## La6RuBr10 (P-1)
r2SCAN+rVV10 results
field gradient Vzz (Ru): 33.9 ×10²¹ V/m²
field gradient's asymmetry (Ru): 0.07
quadrupole coupling size (Ru): 377 MHz
highest NQR line (Ru): 113 MHz

## RuO2 (Pbcn)
DFT-r2SCAN results
field gradient Vzz (Ru): -6.03 ×10²¹ V/m²
field gradient's asymmetry (Ru): 0.42
quadrupole coupling size (Ru): 67.1 MHz
highest NQR line (Ru): 19.5 MHz
field gradient Vzz (O): -4.60 ×10²¹ V/m²
field gradient's asymmetry (O): 0.62

## AuSc4TeSe2 (P2/m)
DFT-r2SCAN results
field gradient Vzz (Te): 4.60 ×10²¹ V/m²
field gradient's asymmetry (Te): 0.41

## hexagonal LaPd$_3$Ge$_2$ (No. 194)
DFT-r2SCAN results
field gradient Vzz (La): -3.29 ×10²¹ V/m²
field gradient's asymmetry (La): 0.00
quadrupole coupling size (La): 16.4 MHz
highest NQR line (La): 3.51 MHz
field gradient Vzz (Ge): 2.01 ×10²¹ V/m²
field gradient's asymmetry (Ge): 0.00

## hexagonal LaNi$_2$Si (No. 194)
DFT-r2SCAN results
field gradient Vzz (La): -17.6 ×10²¹ V/m²
field gradient's asymmetry (La): 0.00
quadrupole coupling size (La): 87.5 MHz
highest NQR line (La): 18.7 MHz
field gradient Vzz (Ni): 5.06 ×10²¹ V/m²
field gradient's asymmetry (Ni): 0.00

## trigonal MgCr$_2$S$_4$ (No. 164)
r2SCAN+rVV10 results
field gradient Vzz (Mg): -0.47 ×10²¹ V/m²
field gradient's asymmetry (Mg): 0.00
quadrupole coupling size (Mg): 2.24 MHz
highest NQR line (Mg): 0.672 MHz
field gradient Vzz (Cr): -0.36 ×10²¹ V/m²
field gradient's asymmetry (Cr): 0.00

## Sn3As2Te6 (R-3m)
r2SCAN+rVV10 results
field gradient Vzz (As): -3.18 ×10²¹ V/m²
field gradient's asymmetry (As): 0.00
quadrupole coupling size (As): 23.9 MHz
highest NQR line (As): 12.0 MHz

## FrCmTe2 (R-3m)
r2SCAN+rVV10 results
field gradient Vzz (Fr): -26.6 ×10²¹ V/m²
field gradient's asymmetry (Fr): 0.00
field gradient Vzz (Te): -0.26 ×10²¹ V/m²
field gradient's asymmetry (Te): 0.27

## trigonal BaMgVF$_6$ (No. 163)
r2SCAN+U results
field gradient Vzz (F): -3.20 ×10²¹ V/m²
field gradient's asymmetry (F): 0.90

## hexagonal Mg$_3$Ag$_5$Sn (No. 193)
DFT-r2SCAN results
field gradient Vzz (Mg): -0.78 ×10²¹ V/m²
field gradient's asymmetry (Mg): 0.73
quadrupole coupling size (Mg): 3.75 MHz
highest NQR line (Mg): 1.04 MHz

## Ca2Co5B4 (Fmmm)
DFT-r2SCAN results
field gradient Vzz (Ca): 3.77 ×10²¹ V/m²
field gradient's asymmetry (Ca): 0.87
quadrupole coupling size (Ca): 3.72 MHz
highest NQR line (Ca): 0.733 MHz
field gradient Vzz (B): 0.67 ×10²¹ V/m²
field gradient's asymmetry (B): 0.35

## triclinic Ca$_2$ZrTiSi$_2$O$_{10}$ (No. 2)
DFT-r2SCAN results
field gradient Vzz (Ca): 5.05 ×10²¹ V/m²
field gradient's asymmetry (Ca): 0.67
quadrupole coupling size (Ca): 4.98 MHz
highest NQR line (Ca): 1.02 MHz
field gradient Vzz (Zr): -9.58 ×10²¹ V/m²
field gradient's asymmetry (Zr): 0.29

## triclinic C$_{12}$H$_{10}$ClN$_3$O$_4$ (No. 2)
r2SCAN+rVV10 results
field gradient Vzz (Cl): 35.0 ×10²¹ V/m²
field gradient's asymmetry (Cl): 0.18
quadrupole coupling size (Cl): 69.1 MHz
highest NQR line (Cl): 34.8 MHz

## monoclinic USr2Tl3Te6 (C2/m, #12)
r2SCAN+rVV10 results
field gradient Vzz (Sr): 1.08 ×10²¹ V/m²
field gradient's asymmetry (Sr): 0.71
quadrupole coupling size (Sr): 7.97 MHz
highest NQR line (Sr): 1.27 MHz

## orthorhombic MgAg$_6$Zn$_5$ (No. 65)
DFT-r2SCAN results
field gradient Vzz (Mg): 0.07 ×10²¹ V/m²
field gradient's asymmetry (Mg): 0.10
quadrupole coupling size (Mg): 0.348 MHz
highest NQR line (Mg): 0.104 MHz

## monoclinic Tl$_3$Ni$_2$PaO$_6$ (No. 12)
r2SCAN+U results
field gradient Vzz (Ni): -0.68 ×10²¹ V/m²
field gradient's asymmetry (Ni): 0.22
quadrupole coupling size (Ni): 2.65 MHz
highest NQR line (Ni): 1.33 MHz

## monoclinic La$_2$Au$_2$Zn (No. 12)
DFT-r2SCAN results
field gradient Vzz (Zn): 5.27 ×10²¹ V/m²
field gradient's asymmetry (Zn): 0.48
quadrupole coupling size (Zn): 15.6 MHz
highest NQR line (Zn): 4.48 MHz

## tetragonal Sc$_2$NiGa$_8$ (No. 123)
DFT-r2SCAN results
field gradient Vzz (Sc): -0.28 ×10²¹ V/m²
field gradient's asymmetry (Sc): 0.00
quadrupole coupling size (Sc): 1.49 MHz
highest NQR line (Sc): 0.320 MHz

## orthorhombic Mg$_4$NiBi (No. 71)
DFT-r2SCAN results
field gradient Vzz (Ni): 2.55 ×10²¹ V/m²
field gradient's asymmetry (Ni): 0.01
quadrupole coupling size (Ni): 10.0 MHz
highest NQR line (Ni): 5.00 MHz
field gradient Vzz (Bi): 27.1 ×10²¹ V/m²
field gradient's asymmetry (Bi): 0.48

## tetragonal KUSi$_2$O$_7$ (No. 127)
r2SCAN+U results
field gradient Vzz (K): -0.41 ×10²¹ V/m²
field gradient's asymmetry (K): 0.37
quadrupole coupling size (K): 0.599 MHz
highest NQR line (K): 0.306 MHz
field gradient Vzz (Si): 1.69 ×10²¹ V/m²
field gradient's asymmetry (Si): 0.69

## Cs2Na2PuS4 (C2/m)
r2SCAN+rVV10 results
field gradient Vzz (Cs): -4.59 ×10²¹ V/m²
field gradient's asymmetry (Cs): 0.57
quadrupole coupling size (Cs): 0.380 MHz
highest NQR line (Cs): 0.079 MHz
field gradient Vzz (Na): 0.54 ×10²¹ V/m²
field gradient's asymmetry (Na): 0.06

## tetragonal TaCo$_3$ (No. 139)
DFT-r2SCAN results
field gradient Vzz (Ta): -4.61 ×10²¹ V/m²
field gradient's asymmetry (Ta): 0.00
quadrupole coupling size (Ta): 353 MHz
highest NQR line (Ta): 75.7 MHz

## orthorhombic MoCr$_2$Si (No. 40)
DFT-r2SCAN results
field gradient Vzz (Mo): 5.90 ×10²¹ V/m²
field gradient's asymmetry (Mo): 0.58
quadrupole coupling size (Mo): 3.14 MHz
highest NQR line (Mo): 0.889 MHz
field gradient Vzz (Si): 1.09 ×10²¹ V/m²
field gradient's asymmetry (Si): 0.44

## tetragonal Ti$_2$MnNi$_2$Al$_5$ (No. 127)
DFT-r2SCAN results
field gradient Vzz (Ti): -4.27 ×10²¹ V/m²
field gradient's asymmetry (Ti): 0.52
quadrupole coupling size (Ti): 25.5 MHz
highest NQR line (Ti): 5.31 MHz
field gradient Vzz (Mn): 1.26 ×10²¹ V/m²
field gradient's asymmetry (Mn): 0.00

## orthorhombic LaPd$_7$Zn$_5$ (No. 44)
DFT-r2SCAN results
field gradient Vzz (La): -4.99 ×10²¹ V/m²
field gradient's asymmetry (La): 0.59
quadrupole coupling size (La): 24.9 MHz
highest NQR line (La): 5.13 MHz

## tetragonal K$_2$BiAlTe$_4$ (No. 121)
r2SCAN+rVV10 results
field gradient Vzz (K): -1.36 ×10²¹ V/m²
field gradient's asymmetry (K): 0.86
quadrupole coupling size (K): 1.99 MHz
highest NQR line (K): 1.11 MHz
field gradient Vzz (Bi): 3.10 ×10²¹ V/m²
field gradient's asymmetry (Bi): 0.00

## orthorhombic Ca$_5$Bi$_2$Sb$_2$ (No. 64)
r2SCAN+rVV10 results
field gradient Vzz (Bi): -4.87 ×10²¹ V/m²
field gradient's asymmetry (Bi): 0.96
quadrupole coupling size (Bi): 49.7 MHz
highest NQR line (Bi): 7.63 MHz
field gradient Vzz (Sb): 46.4 ×10²¹ V/m²
field gradient's asymmetry (Sb): 0.06

## tetragonal Sr$_2$PtAl$_7$ (No. 115)
DFT-r2SCAN results
field gradient Vzz (Sr): -1.20 ×10²¹ V/m²
field gradient's asymmetry (Sr): 0.51
quadrupole coupling size (Sr): 8.83 MHz
highest NQR line (Sr): 1.44 MHz

## V4CoIr3 (I4/mmm)
DFT-r2SCAN results
field gradient Vzz (V): 1.04 ×10²¹ V/m²
field gradient's asymmetry (V): 0.79
quadrupole coupling size (V): 1.31 MHz
highest NQR line (V): 0.263 MHz
field gradient Vzz (Co): 1.47 ×10²¹ V/m²
field gradient's asymmetry (Co): 0.44

## tetragonal Co$_2$ZnAl (No. 123)
DFT-r2SCAN results
field gradient Vzz (Co): -0.61 ×10²¹ V/m²
field gradient's asymmetry (Co): 0.03
quadrupole coupling size (Co): 6.22 MHz
highest NQR line (Co): 1.33 MHz
field gradient Vzz (Zn): 0.69 ×10²¹ V/m²
field gradient's asymmetry (Zn): 0.79

## monoclinic Ba$_2$YV$_3$O$_{11}$ (No. 14)
DFT-r2SCAN results
field gradient Vzz (Y): -7.85 ×10²¹ V/m²
field gradient's asymmetry (Y): 0.51

## tetragonal Au$_2$AgIn (No. 119)
DFT-r2SCAN results
field gradient Vzz (Ag): 2.35 ×10²¹ V/m²
field gradient's asymmetry (Ag): 0.00
field gradient Vzz (In): 1.20 ×10²¹ V/m²
field gradient's asymmetry (In): 0.00
quadrupole coupling size (In): 22.3 MHz
highest NQR line (In): 3.72 MHz